## Ba4Ag2N, (010) film, about 12 Å thick (on the ordered crystal's own axes), with Pb for the outermost Ba
HISS results
DOS within ~0.2 eV of E$_{F}$: 0.531 states/eV per atom

## Pt, (111) thin film, thickness of about 9 Å, with substitution of the outermost Pt by Co
WC results
DOS within ~0.2 eV of E$_{F}$: 1.381 states/eV per atom
spin polarization near E$_{F}$: -71.74 %
maximum atom-resolved spin moment: 2.032 Bohr magnetons

## CuInSn, (101) film, about 11 Å thick ({111} on the underlying cubic axes), with Bi for the outermost In
PBEsol results
remark: doubtful
DOS within ~0.2 eV of E$_{F}$: 0.446 states/eV per atom

## Al$_{5}$AgNi$_{4}$(101) (space group P4/mmm, #123), thickness t = 11.3 Å
r2SCAN results
DOS within ~0.2 eV of E$_{F}$: 0.437 states/eV per atom

## Al$_{2}$Pt$_{4}$YMg(11$\bar{2}$0) (space group R$\bar{3}$m, #166), thickness t = 10.7 Å
r2SCAN+D3(BJ)-ATM results
DOS within ~0.2 eV of E$_{F}$: 0.403 states/eV per atom

## WFe$_{5}$Si$_{4}$, (110) thin film, ~8 Å thick, indexed on the ordered crystal's axes, outermost Fe replaced by Co
HSE06 results
DOS within ~0.2 eV of E$_{F}$: 0.292 states/eV per atom

## PtMoVTi(110) (space group F$\bar{4}$3m, #216), thickness t = 8.7 Å
MS0 results
DOS within ~0.2 eV of E$_{F}$: 0.868 states/eV per atom

## Ti$_{4}$Zr(110) (space group I4/m, #87), thickness t = 13.9 Å
r2SCAN results
DOS within ~0.2 eV of E$_{F}$: 1.381 states/eV per atom

## AlZn$_{2}$Cu(100) (space group Pmmn, #59), thickness t = 8.6 Å
HISS results
remark: doubtful
DOS within ~0.2 eV of E$_{F}$: 0.204 states/eV per atom

## Cr$_{2}$W$_{6}$V$_{3}$(110) (space group C2/m, #12), thickness t = 4.2 Å
r2SCAN results
DOS within ~0.2 eV of E$_{F}$: 1.151 states/eV per atom

## AlRu$_{4}$Ta$_{2}$Ti (space group P4/mmm, #123)
HSE06 results
DOS within ~0.2 eV of E$_{F}$: 0.312 states/eV per atom

## MoNi2 (space group P6/mmm), (11-20) surface, 10.1 Å film
GAM results
DOS within ~0.2 eV of E$_{F}$: 1.240 states/eV per atom